Calculated properties

EuO (space group Fm3̄m), (001) surface, t_film = 9.9 Å; SevenNet-l3i5 (machine-learned potential); surface energy 0.44 J/m²
delafossite AlAuO₂ (space group R3̄m), (112̄0) surface, t_film = 4.3 Å; GGA-PBE (remark: doubtful: it includes the strain energy of another functional's geometry); surface energy 1.51 J/m²
TiO2-II (space group Pbcn), (001) surface, 4.9 Å film; Buckingham (force field); surface energy 1.77 J/m²; vs measured: TiO2 (rutile, P42/mnm): mean surface energy 2.2 J/m² (anhydrous surface)
ordered AlAs₀.₅Sb₀.₅ (space group P3m1), (112̄0) surface, t_film = 10.4 Å; r²SCAN; surface energy 0.59 J/m²